Calculated properties

compound, symmetry, case, method, specific surface energy [J/m^2]
Pt3Cu4, "C2/m, monoclinic", "(1 0 0) facet, 10.4 Å film", PET-OMAD-S (machine-learned potential), 1.84